Calculated properties

Calculations on a (101̄0)-oriented surface of hexagonal Al₄SiC₄ with r²SCAN yield an ionization energy of 4.29 eV.